Calculations on Ni4BP (P4/mmm) with SevenNet-l3i5 (machine-learned potential) yield an E$_{form}$ of -0.40 eV per atom.
Calculations on Ga$_3$InPSb$_3$ (P3m1) (-3% strain applied along the [1$\bar{1}$00] axis) with DFT-r2SCAN yield a mean transverse normal strain of 0.752 %.
Calculations on TiTaSi$_2$As$_2$ (P4mm) (at the lattice parameters of TaVSi$_2$As$_2$) with DFT-r2SCAN yield a c-axis resistivity–mean free path product of 53.31 10⁻¹⁶ Ω m².
Calculations on BiLi$_2$NaBr$_6$ (R$\bar{3}$) with PET-OMat-S (machine-learned potential) (remark: without LO-TO splitting) yield a top zone-centre optical mode of 242 cm⁻¹.
With DD-RSH-CAM, we obtain for Na2AcLuSe4 (P2/m) a calculated band gap of 3.37 eV.
With DFT-PBEsol, we obtain for InCu$_5$P (P4/mmm) (remark: without LO-TO splitting) a top zone-centre optical mode of 327 cm⁻¹.
With PET-MAD-S 1.6 (machine-learned potential), we obtain for SnInBr$_3$ (C2/m) a modulus of rigidity (Hill average) of 4.27 GPa, a Hill-averaged Young's modulus of 11.29 GPa, a maximum phonon frequency at Γ (simulation cell) of 166.6 cm⁻¹, a ν$_H$ of 0.322, a longitudinal sound velocity v$_l$ (polycrystalline) of 1.940 km s⁻¹ and a S-wave velocity of the polycrystalline material of 0.994 km s⁻¹.
Calculations on PbB$_2$Se$_2$S$_2$ (C2) with DFT (LDA) (remark: doubtful) yield a reciprocal of the direction-averaged inverse hole effective mass of 0.901 m_0.
Calculations on Rb$_2$CsAs (Fm$\bar{3}$m) with PBEsol+D3(BJ) yield a C$_{44}$ of 16.14 GPa, a ν$_H$ of 0.265, a longitudinal sound velocity v$_l$ (polycrystalline) of 2.616 km s⁻¹, a S-wave velocity of the polycrystalline material of 1.479 km s⁻¹ and a Debye temperature Θ$_D$ from the average sound velocity of 150.0 K.
Calculations on Nb6MoPt (Pm-3) with DFT-r2SCAN yield a density of 10.08 g/cm^3, a mean nearest-neighbour (NN) spacing of 2.657 Å, an a-axis lattice constant of 5.190 Å and an average distance from the Mo site to its 12 nearest neighbors of 2.897 Å.
Calculations on β-Ge3N4 (P63/m) with DFT-PBEsol yield an atomic volume of 12.4 Å3/atom.
With DFT-PBEsol, we obtain for ZrTiMo (P3m1) a bulk modulus of 144 GPa.